hexagonal Ba₃ScTe₂Se₃ in P6₃/mcm, hexagonal by r²SCAN+rVV10, from the elastic constants → v_L (polycrystal) 3.29 km s⁻¹, v_t (polycrystal) 1.81 km s⁻¹, θ_D from the elastic constants C_ij 189 K
delafossite LaCuO2 in R-3m by r²SCAN+rVV10, from the elastic constants → v_L (polycrystal) 5.18 km s⁻¹, v_t (polycrystal) 2.18 km s⁻¹, θ_D from the elastic constants C_ij 269 K